Simulation summary

Compound & Symmetry & System & Method & Remark & Result \\
\hline
amorphous ternary oxide containing indium and gallium in a mole ratio of 2 to 1 & - & O atom (bonded to 1 In and 2 Ga; 2.44 Å from the defect) at an O vacancy holding one H (charge +1; as H on metal; the missing O was bonded to 3 In and 1 Ga; nearest metals In at 2.1 Å, Ga at 2.1 Å, In at 2.4 Å, In at 2.6 Å and In at 3.3 Å) & LAK on r2SCAN geometries & such values missed their lab check; a learned potential made the glass & nuclear quadrupole coupling constant C_Q of ¹⁷O 4.78 MHz \\
vacancy-compensated Gd-doped Pca2₁ Hf0.5Zr0.5O2, Gd on 6.25% of cation sites and vacancies on 1.56% of O sites & - & (111) film at -3% biaxial strain, one quasi-random Hf15Zr15Gd2O63 cell, uniform polarization reversal through the tetragonal structure & DFT (LDA) & not checked against measurements & ΔE_sw (switching barrier) 34.9 meV per formula unit; relative energy of the reversed state (initial state = 0, dopants not redistributed) 25.1 meV per formula unit; spontaneous polarization P_s (half the switched charge along c) 53.5 μC/cm² \\
gas-phase reaction TeHF → TeH + F & - & - & ωB97M(2)//PBE0-D3(BJ) & spin-orbit coupling is treated only roughly & enthalpy of bond dissociation at 298 K 332.1 kJ mol⁻¹ \\
aqueous cleavage of the Si-O bond of SiF2-O in the ring SiF2O(SiH2O)4 (a cluster model of SiO2) by H3PO4 & - & 3 further explicit waters, etchant at 1 mol/L, associative path & ωB97M-V/SMD//B3LYP-D4 & this method missed its lab check & contribution of the gas-phase electronic energy to Δ‡G at T = 25 °C -107.4 kJ mol⁻¹; continuum solvation contribution to ΔG‡ at 25 °C 83.3 kJ mol⁻¹; zero-point correction to the Gibbs free energy barrier at 25 °C 8.6 kJ mol⁻¹; thermal enthalpy term ΔH‡_therm of the Gibbs energy of activation at 25 °C -3.6 kJ mol⁻¹; activation entropy term −TΔS‡ at 25 °C 68.6 kJ mol⁻¹ \\
single oxygen atom on a perfect, unsupported monolayer of hexagonal BN & - & where it lands & HSE06-D3(BJ) on r2SCAN+rVV10 geometries & - & calculated occupied–unoccupied gap at the Brillouin-zone centre (72-atom periodic sheet) 4.94 eV \\
β-Si3N4(0001) with a NH2 coverage of 6.0 nm⁻² and a NH coverage of 6.0 nm⁻² & - & etch step (*N)HfF3 + HCl(g) → *NH + HfClF3(g) (HCl breaking the last Hf-N back bond; once the site has reacted with 2 HF; Hf in place of the reacting Si atom; the site also has a dative bond to *NH2), 1.50 nm² cell & r2SCAN+rVV10 & - & Bader charge of the reacting Hf atom at the transition state 2.74 e; Bader charge of the reacting Cl atom at the transition state -0.46 e; Bader charge of the reacting H atom at the transition state 0.35 e \\
the gas-phase dissociative ionization e⁻ + TaCl(OMe) → Ta(OMe)⁺ + Cl + 2 e⁻ & - & - & B2GP-PLYP-D3(BJ)//ωB97X-D3(BJ) & not checked against measurements; a ground state's spin is unsure & thermochemical threshold at 0 K 11.92 eV \\
AlH(N(CH3)3)* on mixed Al/Rh-terminated RhAl(110) & - & - & optB88-vdW//rev-vdW-DF2 & the same calculation in rev-vdW-DF2 missed its lab check & energy of formation from Al(s), CH4(g), NH3(g) and H2(g) 0.23 eV \\
gas-phase dissociation InMe(SiMe3) → InMe + SiMe3 & - & - & ωB97M-V//ωB97X-D3(BJ) & not checked against measurements & energy required to break the bond at T = 0 K 1.13 eV \\
H-terminated Si(100)-(2×1), one H per dimer atom & - & etch step H2O2(g) → H2O (near the surface, with no covalent bond to it) + O (on the site's own Si and its neighbour Si), with the surface's Si-Si parted (the first reaction of H2O2 near the Si-H end group's bond of (*Si)2(*SiH)SiH), 1.18 nm² cell & HSE06-D3(BJ)//r2SCAN+rVV10 & not checked against measurements & energy of adsorption before the reaction step (negative if bound) -0.27 eV; energy change from the separated reactants to the product -5.24 eV \\
reaction CH2CH* + O* → CH2C* + OH* on the Mo(110) surface & - & - & RPBE//rev-vdW-DF2 & - & reaction barrier referenced to the separately adsorbed reactants 1.51 eV \\
Ir/TiC/Ir trilayer of fcc Ir(111) and rock-salt TiC(001), the TiC being 4 atomic planes thick & - & listed from the bottom up, matched at 16:11:16 surface cells, strained by up to 1.3%, each crystal's close-packed rows turned from the last one's by 4° then 4°, the two leads twinned & DFT-PBEsol & the same calculation in r2SCAN missed its lab check; an idealized interface; a lower structure may exist & adhesion energy between the TiC and the upper Ir 3.23 J/m² \\
amorphous-phase Si2N2O & - & reaction Si-N + NH3 → Si-NH2 + H-N of one molecule with one Si-N bond, at one 1.87 Å bond picked for a low product, with the attacked Si bonded to 1 O and 3 N, and the leaving N to 3 Si at angles of 89° and 153° to the bond, in the product & r2SCAN+rVV10 & a learned potential made the glass & Bader atomic charge Q of the attacked silicon centre 3.14 e; Bader charge of the leaving nitrogen -2.09 e; Bader charge of the nitrogen from the molecule -1.61 e; Bader charge of the transferred hydrogen 0.52 e \\
zinc-blende Al0.67Sc0.33N co-doped with 4.17% Ca on the cation sublattice and 4.17% O on the anion sublattice & - & stress-free, one quasi-random Al30Sc16Ca2N46O2 cell & DFT-PBEsol & the same calculation in HSE06 missed its lab check & calculated energy band gap (counting any defect levels) 2.31 eV \\
hexagonal BCaNi4 & P6/mmm, no. 191 & r2SCAN structure & r2SCAN + Boltzmann transport with a constant mean free path & this method missed its lab check; the bands' parts of the mean Hall coefficient nearly cancel, so unequal scattering could change even its sign & ordinary R_H at 295 K (H ∥ a, low-field limit, negative if electron-like) -3.07 ×10⁻¹⁰ m³/C; 295 K low-field ordinary Hall coefficient (B along c, electrons negative, holes positive) 4.06 ×10⁻¹⁰ m³/C; ordinary Hall effect (OHE) coefficient averaged over orientations at 295 K (weak field, negative for electrons) -0.695 ×10⁻¹⁰ m³/C \\
bixbyite indium sesquioxide & - & point defect Na_In, charge -2, on the In site with 6 O at 2.18 Å, atom: O with 3 In at 2.07 to 2.16 Å and 1 Na at 2.34 Å, 2.3 Å from the defect & r2SCAN ΔSCF & such values missed their lab check & binding-energy shift of the O 1s photoemission peak from its position in the defect-free material -1.25 eV; initial-state O 1s binding-energy shift with respect to the pristine crystal -1.36 eV; core-hole screening component of the oxygen 1s XPS chemical shift vs. the defect-free crystal 0.11 eV \\
reaction SiCl* → Cl* + Si* on Si-terminated C49-TiSi2(021) (axes a < c < b) & - & - & RPBE//rev-vdW-DF2 & - & activation energy from the adsorbed reactant 0.78 eV \\
Σ15 (5-12)[11-2] symmetric tilt grain boundary in diamond-cubic C & - & - & DFT-r2SCAN & not checked against measurements; a lower structure may exist & W_sep (work of separation) 6.02 J/m² \\
SrTiO3 perovskite & - & (001) film at +0.5% biaxial strain, space group Ima2 & r2SCAN+rVV10 & not checked against measurements; its symmetry isn't settled & energy cost of straining the stress-free cell 1.9 meV per formula unit; mean of the two in-plane principal stresses (tension taken as positive) 1.2 GPa \\
amorphous In-Ga-Zn-O (In:Ga:Zn = 1:1:4) & - & O atom (bonded to 1 Ga and 3 Zn; 3.67 Å from the defect) at an O vacancy holding one H (charge -1; as H on metal; the missing O was bonded to 1 In and 3 Zn; nearest metals Ga at 1.5 Å, In at 1.8 Å, Zn at 2.5 Å, Zn at 2.6 Å and Zn at 3.3 Å) & LAK on r2SCAN geometries & such values missed their lab check; a learned potential made the glass; metals trap two of the electrons, and in HSE06 such forms are almost never as stable as charge +1 & nuclear quadrupole coupling constant C_Q of ¹⁷O 3.90 MHz \\
the reaction Ru(EtCp)2(g) + 14 (CH3)2NNH2(g) → Ru(s) + 14 CH3NCH2(g) + 14 HCN(g) + 23 H2(g) & - & - & ωB97M(2) with measured sublimation enthalpies & the same calculation in ωB97M-V missed its lab check & reaction enthalpy at 298 K 19.67 eV \\
the gas-phase oxidative addition W(CO)5 + CH4 → WH(CH3)(CO)5 & - & - & ωB97X-D3(BJ) & - & Hirshfeld charge on W in the product 0.07 e \\
bare (10-10) face of GaN with −3.0% strain parallel to the surface & - & neutral Al atom on Ga's site, 1.24 nm² cell & ωB97M-V//r2SCAN+rVV10 & r2SCAN+rVV10 missed its lab check & surface segregation energy referenced to layer 6, negative if favored 0.33 eV; segregation energy from the sixth atomic layer to the second atomic layer, negative if favourable -0.09 eV; segregation energy, 6th atomic layer → 3rd atomic layer (negative = favourable) 0.02 eV; segregation energy from the sixth to the fourth atomic layer, negative if favourable 0.00 eV \\
amorphous In-Ga-Zn-O (In:Ga:Zn = 1:2:1) & - & 36 Ga atoms, defect-free, quenched sample 3 & r2SCAN with semicore states & such values missed their lab check; a learned potential made the glass & mean absolute C_Q(⁷¹Ga) (all sites) 18.8 MHz; mean abs(C_Q) of ⁷¹Ga (24 sites, Ga–O CN = 4) 18.7 MHz; mean abs(C_Q) of ⁷¹Ga (11 sites, Ga–O CN = 5) 19.1 MHz \\
SiMe3(NHSiMe3) adsorbed on 4H-SiC(0001), with one OH on each top Si atom & - & coverage 0.56 per nm², intact & ωB97M-V//r2SCAN+rVV10 & not checked against measurements; an idealized termination & ΔE_ads (negative means binding) -0.63 eV \\
the gas-phase reaction MoO2Br2 + SiH(OSiH3)3 → MoO2(Si(OSiH3)3)Br + HBr & - & second reactant: a molecular model of a hydride; surface modeled: silica & PBE0-D3(BJ)//ωB97X-D3(BJ) & not checked against measurements; a species has a lower, rearranged form & Δ_rH(298 K) 118.1 kJ mol⁻¹ \\
cubic zirconium mononitride & Fm-3m, no. 225 & freestanding 0.4 nm thick membrane with (111) surface orientation, made, 3 atomic layers, both faces Zr-terminated & RPBE on rescaled r2SCAN geometries & not checked against measurements & E − E_bulk per atom (0 K, μ of excess atoms set to that of metallic Zr) 0.611 eV/atom; excess energy normalised by nominal surface area (T = 0 K, extra atoms referred to zirconium metal) 1.59 J/m² \\
the gas-phase reaction Ge(acac)2 + H2O → Ge(OH)(acac) + Hacac & - & acac: acetylacetonato & ωB97M(2)//ωB97M-V & not checked against measurements; the barrier from the reactants' complex may be much higher & Δ‡H (one step, 298 K, from separated reactants) 38.3 kJ mol⁻¹ \\
SiOCH, modeled as methylated amorphous SiO2 with 2.8 Si-CH3 and 1.4 OH per nm² & - & SiH4 adsorbed, 1.45 nm² cell & optB88-vdW//r2SCAN+rVV10 & not checked against measurements; one patch of a glass that a learned potential made; the slab may have a lower form & molecular E_ads, negative for exothermic adsorption -0.42 eV \\
gas-phase reaction PCl3 + H2O → PCl2(OH) + HCl & - & - & CCSD(T)//PBE0-D3(BJ) & not checked against measurements & ΔH_rxn at 298 K -24.7 kJ mol⁻¹ \\
vacancy-compensated Sr-doped Pca2₁ ZrO2, Sr on 3.12% of cation sites and vacancies on 1.56% of O sites & - & (001) film at -3% biaxial strain, one quasi-random Zr31SrO63 cell & r2SCAN+rVV10 & - & average effective coordination number of Sr 6.2; d_mean(Sr), bond length 2.424 Å; average effective coordination number of Zr 6.7; d_mean(Zr), bond length 2.120 Å; average effective coordination number of O 3.4; d_mean(O), bond length 2.120 Å \\
clean Si(001)-(2×1) with one Ge atom in the nearest equivalent top-layer site not bonded to the reaction site & - & reaction SiH2Cl2(g) → SiHCl2* + H* (dissociative adsorption) at the two atoms of one dimer (bare Si and bare Si), 2.36 nm² cell & r2SCAN+rVV10 & - & ΔZPE‡ (transition state minus adsorbed state) -0.02 eV; zero-point energy correction to the transition-state energy relative to the separated reactants -0.01 eV; zero-point vibrational energy (ZPVE) correction to the adsorption energy of the reactant before it reacts 0.01 eV; ZPE correction to the reaction energy, separated reactants → product 0.02 eV \\